Calculated properties

Compound & Symmetry & Case & measured & Functional & Remark & Result \\
\hline
Bi2SSe2 & C2/m & - & - & r²SCAN+D3(BJ) & - & average distance from the Bi site to its first coordination shell 2.854 angstrom \\
Zr₂ZnN & R3̄m, No. 166 & - & - & DFT-HSE06 & - & calculated energy band gap 0.00 eV \\
CsHSe3 & P21 & - & - & DFT-PBEsol & - & transverse elastic wave velocity in the polycrystal 1.068 km/s; Debye temperature from elastic wave velocities 114.3 K \\
Li2CaSe2 & P-3m1 & - & - & PBEsol+D3(BJ) & - & softest optical mode frequency at q = 0 (negative if unstable) 109.4 cm^-1 \\
MgV₂S₄ & C2/m, No. 12 & - & - & SevenNet-l3i5 (machine-learned potential) & - & Voigt–Reuss–Hill shear modulus 37.53 GPa; polycrystalline Young's modulus (Hill) 96.05 GPa; ν (Hill average) 0.280; polycrystalline longitudinal elastic wave velocity vl 5.842 km/s; transverse elastic wave velocity in the polycrystal 3.232 km/s; Debye temperature from elastic wave velocities 418.6 K \\
h-boron nitride & P6₃/mmc, No. 194 & +2.4% uniaxial strain along [1-100] & unstrained BN (hexagonal, P63/mmc): band gap 5.8 eV (direct) & DFT-HSE06 & - & calculated energy band gap 5.31 eV \\
HfZr₃CN₃ & Pm3̄m, No. 221 & - & - & DFT-r2SCAN & - & ν (Hill average) 0.233; polycrystalline longitudinal elastic wave velocity vl 7.536 km/s; transverse elastic wave velocity in the polycrystal 4.447 km/s; Debye temperature from elastic wave velocities 638.0 K \\
YSc₂AlN₄ & Cmmm, No. 65 & +2.4% biaxial strain in the (010) plane & - & PET-OMat-S (machine-learned potential) & - & volume 11.9 Å^3/atom \\
BaMgPH & P3m1, No. 156 & - & - & PET-OMat-S (machine-learned potential) & - & softest optical mode frequency at q = 0 (negative if unstable) 115.5 cm^-1 \\
Mo₄InGeC₂ & P6̄m2, No. 187 & - & - & PET-MAD-S 1.6 (machine-learned potential) & - & bulk modulus 175 GPa \\
NaAlBiH & P63mc & - & - & DFT-r2SCAN & - & me* 0.08 mₑ \\
BaCu2GeS4 & P3121 & at 2 GPa & - & DFT-r2SCAN & without LO-TO splitting & highest phonon wavenumber at q = 0 (without LO–TO splitting) 402 cm^-1 \\